DFT results

formula & system & theory & remark & result \\
\hline
Si(100)-(2×1) passivated with one H per dimer atom (two per dimer) & etch step (*Si)2(*SiH)SiF + HF(g) → (*Si)(*SiH)SiF2 + *SiH (HF breaking the Si-Si back bond), 1.18 nm² surface cell & transition-state theory on rev-vdW-DF2//r2SCAN+rVV10 & r2SCAN+rVV10 missed its lab check on barriers & log10 of the gas-surface reaction rate per open site in s⁻¹ at 1 Torr and 25 °C, gas phase as the initial state -15.3; log10 of the gas-surface reaction rate per open site in s⁻¹ at 1 Torr and 250 °C, gas phase as the initial state -7.4; log10 of the gas-surface reaction rate per open site in s⁻¹ at 1 Torr and 600 °C, gas phase as the initial state -3.1; log10 of the unimolecular rate constant in s⁻¹ at 25 °C, adsorbed state to transition state -10.8; log10 of the unimolecular rate constant in s⁻¹ at 250 °C, adsorbed state to transition state -0.9; log10 of the unimolecular rate constant in s⁻¹ at 600 °C, adsorbed state to transition state 4.4 \\
amorphous Al2O3 with 7.2 F/nm² & ligand transfer F* + SiHCl(CH3)2 → H* + SiFCl(CH3)2, which hands H to a top Al atom (originally bonded to 2 O and 2 F), 1.11 nm² surface cell & transition-state theory on HSE06-D3(BJ)//r2SCAN+rVV10 & r2SCAN+rVV10 missed its lab check on barriers; one patch of a glass that a learned potential made; the barrier may be largely the molecule's release from another site; the surface is metastable, as it has a lower form & log10 of the gas-surface reaction rate per open site in s⁻¹ at 1 Torr and 150 °C, gas phase as the initial state -4.1; log10 of the gas-surface reaction rate per open site in s⁻¹ at 1 Torr and 250 °C, gas phase as the initial state -3.3; log10 of the gas-surface reaction rate per open site in s⁻¹ at 1 Torr and 350 °C, gas phase as the initial state -2.7; log10 of the unimolecular rate constant in s⁻¹ at 150 °C, adsorbed state to transition state -2.1; log10 of the unimolecular rate constant in s⁻¹ at 250 °C, adsorbed state to transition state 0.6; log10 of the unimolecular rate constant in s⁻¹ at 350 °C, adsorbed state to transition state 2.5 \\
OH-terminated SiO2(101) (α-cristobalite, single silanols, 4.9 OH nm⁻²) & etch step (*O)2GeF2 + HF(g) → (*O)GeF3 + *OH (HF breaking the Ge-O back bond; once the site has reacted with 1 HF; Ge in place of the reacting Si atom), 1.63 nm² surface cell & transition-state theory on HSE06-D3(BJ)//r2SCAN+rVV10 & r2SCAN+rVV10 missed its lab check on barriers & log10 of the elementary-step rate per free surface site in s⁻¹ from the gas at p = 1 Torr and T = 25 °C -3.7; log10 of the elementary-step rate per free surface site in s⁻¹ from the gas at p = 1 Torr and T = 250 °C -1.3; log10 of the elementary-step rate per free surface site in s⁻¹ from the gas at p = 1 Torr and T = 600 °C 0.1; common logarithm of the rate coefficient in s⁻¹ for crossing the barrier from the adsorbed state at 25 °C -2.8; common logarithm of the rate coefficient in s⁻¹ for crossing the barrier from the adsorbed state at 250 °C 3.6; common logarithm of the rate coefficient in s⁻¹ for crossing the barrier from the adsorbed state at 600 °C 7.1 \\
clean Si(001)-2×1 & reaction SiHCl3(g) → SiCl3* + H* (dissociative adsorption; SiCl3 goes to the Ge atom and H to the Si atom) at the two atoms of one dimer (bare Si and bare Ge), 2.36 nm² cell & transition-state theory on r2SCAN+rVV10 & this method missed its lab check on barriers & common logarithm of the barrier-crossing frequency per free site, in s⁻¹, from the gas at 1 Torr and 400 °C 0.9; common logarithm of the barrier-crossing frequency per free site, in s⁻¹, from the gas at 1 Torr and 600 °C 1.0; common logarithm of the barrier-crossing frequency per free site, in s⁻¹, from the gas at 1 Torr and 800 °C 1.2; common logarithm of the barrier-crossing frequency per free site, in s⁻¹, from the gas at 1 Torr and 1000 °C 1.3; log10 of the rate coefficient in s⁻¹ for crossing the barrier out of the adsorbed state at 400 °C 9.0; log10 of the rate coefficient in s⁻¹ for crossing the barrier out of the adsorbed state at 600 °C 9.7 \\
α-AlF3(01-12) with one added AlF3 unit & ligand transfer F* + SiCl3(CH3) → Cl* + SiFCl2(CH3), which hands Cl to the added Al atom (originally bonded to 5 F), 1.92 nm² cell & transition-state theory on rev-vdW-DF2//r2SCAN+rVV10 & r2SCAN+rVV10 missed its lab check on barriers; a lower path may exist; the barrier may be largely the molecule's release from another site & log10 of the gas-surface reaction rate per open site in s⁻¹ at 1 Torr and 150 °C, gas phase as the initial state -10.7; log10 of the gas-surface reaction rate per open site in s⁻¹ at 1 Torr and 250 °C, gas phase as the initial state -8.6; log10 of the gas-surface reaction rate per open site in s⁻¹ at 1 Torr and 350 °C, gas phase as the initial state -7.2; log10 of the unimolecular rate constant in s⁻¹ at 150 °C, adsorbed state to transition state -5.5; log10 of the unimolecular rate constant in s⁻¹ at 250 °C, adsorbed state to transition state -2.1; log10 of the unimolecular rate constant in s⁻¹ at 350 °C, adsorbed state to transition state 0.2 \\
β-Si3N4(0001) with surface group densities of 6.0 nm⁻² for NH2 and 6.0 nm⁻² for NH & etch step (*N)2(*NH)SiH + H2O(g) → (*N)2SiH(OH)···*NH2 (H2O adding across the Si-N back bond (to *NH)), 1.50 nm² surface cell & transition-state theory on r2SCAN+rVV10 & this method missed its lab check on barriers & log10 of the elementary-step rate per free surface site in s⁻¹ from the gas at p = 1 Torr and T = 25 °C -16.3; log10 of the elementary-step rate per free surface site in s⁻¹ from the gas at p = 1 Torr and T = 250 °C -8.5; log10 of the elementary-step rate per free surface site in s⁻¹ from the gas at p = 1 Torr and T = 600 °C -4.3; common logarithm of the rate coefficient in s⁻¹ for crossing the barrier from the adsorbed state at 25 °C -12.9; common logarithm of the rate coefficient in s⁻¹ for crossing the barrier from the adsorbed state at 250 °C -2.4; common logarithm of the rate coefficient in s⁻¹ for crossing the barrier from the adsorbed state at 600 °C 3.2 \\
Ge(110) surface with its remaining dangling bonds terminated by H & reaction SiH4(g) → SiH3* + H* (dissociative adsorption) at two bonded surface atoms (bare Ge and bare Ge), 1.36 nm² surface cell & transition-state theory on rev-vdW-DF2//r2SCAN+rVV10 & r2SCAN+rVV10 missed its lab check on barriers & common logarithm of the barrier-crossing frequency per free site, in s⁻¹, from the gas at 1 Torr and 300 °C -3.2; common logarithm of the barrier-crossing frequency per free site, in s⁻¹, from the gas at 1 Torr and 400 °C -2.3; common logarithm of the barrier-crossing frequency per free site, in s⁻¹, from the gas at 1 Torr and 500 °C -1.6; log10 of the rate coefficient in s⁻¹ for crossing the barrier out of the adsorbed state at 300 °C 4.1; log10 of the rate coefficient in s⁻¹ for crossing the barrier out of the adsorbed state at 400 °C 5.2; log10 of the rate coefficient in s⁻¹ for crossing the barrier out of the adsorbed state at 500 °C 6.0 \\